Calculated properties

[r²SCAN+rVV10] slab model of the cubic ZrO2 (110) surface (Fm-3m, free-standing, 8 cation layers), pristine surface (remark: not checked against measurements; the film left that phase as it relaxed, and what it became depends on the search): excess stress per surface in the direction of the 5.08 Å cell edge (positive values tensile) = -9.65 N/m, half the slab's total excess 2D stress perpendicular to the 5.08 Å lattice vector (tensile positive) = 6.84 N/m, magnitude of the excess shear stress per face along the 5.08 Å cell edge = 0.06 N/m